Compound	Symmetry	lab value	Theory	Calculated largest spacing between adjacent energy levels near the Fermi level [eV]	Calculated electronic gap between occupied and empty levels [eV]
theta-Al2O3	C2/m	band gap = 7.4 eV (θ)	SCAN	5.622	5.622